1. monoclinic HfO2 in P21/c, In on Hf's site next to interstitial Li, charge +1, spin 1/2, about C1 symmetry, nucleus: O with 3 Hf at 2.04 to 2.12 Å, 2.78 Å from the atom with the most spin: HSE06 hybrid DFT isotropic ¹⁷O hyperfine constant A_iso -3.93 MHz, anisotropic part b of the ¹⁷O hyperfine interaction (A∥ = a_iso + 2b) -5.05 MHz, ¹⁷O C_Q 0.66 MHz, quadrupolar asymmetry parameter η_Q 0.70, Voronoi atomic spin population ρ 0.028 electrons, s-projected spin magnetization within the atom's PAW sphere 0.001 electrons
2. monoclinic ZrO2 in P21/c, Ru on Zr's site, charge +1, spin 3/2, about C1 symmetry, nucleus: O with 1 Ru at 1.87 Å and 2 Zr at 2.15 to 2.23 Å, 1.87 Å from the atom with the most spin: DD-PBE0 on HSE06 geometries isotropic ¹⁷O hyperfine constant A_iso -5.61 MHz, anisotropic part b of the ¹⁷O hyperfine interaction (A∥ = a_iso + 2b) 6.57 MHz, ¹⁷O C_Q -4.53 MHz, Voronoi atomic spin population ρ 0.211 electrons
3. monoclinic Ga2O3, Zn-Fe pair (Zn_{Ga}–Fe_{Ga}), charge +2, spin 3, on the Ga site with 4 O at a mean 1.84 Å and the Ga site with 6 O at a mean 2.00 Å, about C1 symmetry, nucleus: O with 2 Ga at 1.90 to 2.03 Å and 1 Zn at 1.98 Å, 3.63 Å from the atom with the most spin: HSE06 hybrid DFT (remark: the ground state is unsure) isotropic ¹⁷O hyperfine constant A_iso -12.8 MHz, anisotropic part b of the ¹⁷O hyperfine interaction (A∥ = a_iso + 2b) -17.5 MHz, ¹⁷O C_Q -8.58 MHz, quadrupolar asymmetry parameter η_Q 0.33, Voronoi atomic spin population ρ 0.665 electrons, s-projected spin magnetization within the atom's PAW sphere 0.014 electrons
4. sapphire (Al2O3), Si-Ca pair (Si_{Al}–Ca_{Al}), charge -1, spin 1/2, about C1 symmetry, nucleus: O with 1 Si at 1.72 Å and 3 Al at 1.90 to 2.06 Å, 1.72 Å from the atom with the most spin: HSE06 hybrid DFT (remark: this charge is never the stable one) isotropic ¹⁷O hyperfine constant A_iso -75.2 MHz, anisotropic part b of the ¹⁷O hyperfine interaction (A∥ = a_iso + 2b) -6.40 MHz, ¹⁷O C_Q -2.79 MHz, quadrupolar asymmetry parameter η_Q 0.78, Voronoi atomic spin population ρ 0.042 electrons, s-projected spin magnetization within the atom's PAW sphere 0.008 electrons
5. ZrHfO4 in Pc, no. 7, La-C pair (La_{Zr}–C_{O}), polar orthorhombic phase, Hf and Zr in alternate (001) planes, charge 0, spin 1/2, on the O site with 1 Hf and 2 Zr at a mean 2.11 Å, about C1 symmetry, nucleus: O with 2 Hf at 2.05 to 2.15 Å and 1 Zr at 2.14 Å, 2.86 Å from the atom with the most spin: r2SCAN on HSE06 geometries (remark: in a test radical the isotropic part was over 25% off the all-electron value) isotropic ¹⁷O hyperfine constant A_iso -11.1 MHz, anisotropic part b of the ¹⁷O hyperfine interaction (A∥ = a_iso + 2b) -3.35 MHz
6. alpha-quartz SiO2, Hf-As pair (Hf_{Si}–As_{Si}), charge 0, spin 1/2, about C1 symmetry, nucleus: O with 1 Si at 1.62 Å and 1 As at 1.79 Å, 1.79 Å from the atom with the most spin: PBEsol on HSE06 geometries (remark: this charge is never the stable one) isotropic ¹⁷O hyperfine constant A_iso -122 MHz, anisotropic part b of the ¹⁷O hyperfine interaction (A∥ = a_iso + 2b) -30.2 MHz, ¹⁷O C_Q -6.09 MHz, Voronoi atomic spin population ρ 0.184 electrons
7. cubic Y2O3, vacancy-N pair (V_{Y}–N_{O}), charge -3, spin 1/2, on the Y site with 6 O at a mean 2.28 Å, about C1 symmetry, nucleus: O with 4 Y at 2.22 to 2.38 Å, 2.89 Å from the atom with the most spin: DD-PBE0 on HSE06 geometries isotropic ¹⁷O hyperfine constant A_iso -5.40 MHz, anisotropic part b of the ¹⁷O hyperfine interaction (A∥ = a_iso + 2b) -3.22 MHz, ¹⁷O C_Q -0.98 MHz, Voronoi atomic spin population ρ 0.020 electrons
8. rock-salt MgO, vacancy-Sc pair (V_{Mg}–Sc_{Mg}), charge 0, spin 1/2, about Cs symmetry, nucleus: O with 5 Mg at 2.14 to 2.22 Å, with the most spin: DD-PBE0 on HSE06 geometries (remark: HSE06, which gave the structure, may spread the hole too far) isotropic ¹⁷O hyperfine constant A_iso -53.3 MHz, anisotropic part b of the ¹⁷O hyperfine interaction (A∥ = a_iso + 2b) -124 MHz, ¹⁷O C_Q -15.8 MHz, Voronoi atomic spin population ρ 0.847 electrons